DFT results

We ran DFT (PBEsol) on K2CdCl2Br2 (I4/mmm) (on the lattice of Rb2CdCl2Br2) (remark: without LO-TO splitting) and found that its maximum zone-center phonon frequency (no LO-TO splitting) is 238 cm⁻¹.

When SrNi2As2 (I4/mmm) is calculated with optB86b-vdW, the V/N is 17.7 Å^3/atom.